Calculated properties

1. Cu₃Sr₂S₅ (Immm): PBEsol density of electronic states g(E) within roughly 0.4 eV on either side of the Fermi level 0.404 states/eV per atom
2. cadmium metavanadate (Amm2): PBEsol formation energy per atom -2.06 eV per atom
3. AuKTe₂ (P4/mbm), Sb substituting for Te, 1-in-16 replacement: LDA calculated occupied-unoccupied gap 0.041 eV
4. Co₃Ru₃Ge₂Si₄ (Amm2), neutral Co-on-Ge antisite, 36-site supercell: PBEsol+DMFT maximum long-time d-shell magnetic moment in the paramagnetic phase 0.936 μB, highest instantaneous on-site magnetic moment of the d electrons 1.583 μB
5. In₂NiPt₃La₂(112̄0) surface (P3m1), film 6.9 angstroms in thickness: PET-OMat-S (machine-learned potential) γ_surf 0.93 J/m²
6. Ir₄Cr₅ (I4/mmm): MACE-MPA-0 (machine-learned potential) formation energy per atom -0.06 eV per atom
7. La3Ag2Zn (P4/mmm), (110) surface, 7.9 Å film: vdW-DF2 density of electronic states g(E) within roughly 0.2 eV on either side of the Fermi level 1.231 states/eV per atom
8. Pd5CuAs (P4/mmm), neutral Pd vacancy (11-fold site), 28-atom cell: HSE06 density of electronic states g(E) within roughly 0.4 eV on either side of the Fermi level 0.348 states/eV per atom
9. Zr₄SiC₂ (Cmcm): HSE06 density of electronic states g(E) within roughly 0.4 eV on either side of the Fermi level 0.369 states/eV per atom
10. Mg5Ta3N8 (R-3m), neutral Mg vacancy (site 1 of 3), 32-atom cell, from the pure elements: HSE06 (remark: doubtful: it includes the strain energy of another functional's geometry) formation energy E_f 3.21 eV
11. Sn₂PdLa(001) surface (Cmcm), film 4.6 angstroms in thickness: r2SCAN+SOC calculated bandgap energy 0.00 eV
12. LaScGa6 (P4/mmm), Zn substituting for Ga (next to 8 Ga, 2 La and 2 Sc), 1 in 24: r2SCAN density of electronic states g(E) within roughly 0.4 eV on either side of the Fermi level 0.432 states/eV per atom
13. Sn₃ZrS₅Se₃ (P3m1), neutral S vacancy defect (site 1 of 5), 36-site supercell: HSE06+D3 calculated widest band gap in the vicinity of the Fermi level 1.149 eV, calculated occupied-unoccupied gap 1.149 eV
14. beta-RbCrCl3 (C2/m), (110) surface, 12.0 Å film: PBEsol (remark: not the ground state) valence band maximum below the vacuum level 3.26 eV
15. TaW2MoP4 (P-6m2), (11-20) surface, 8.1 Å film: HSE06 density of electronic states g(E) within roughly 0.2 eV on either side of the Fermi level 0.427 states/eV per atom
16. Hf3Ni4As4 (P1), Sn substituting for As (site 1 of 4), 1 in 12: r2SCAN+SOC density of electronic states g(E) within roughly 0.4 eV on either side of the Fermi level 0.347 states/eV per atom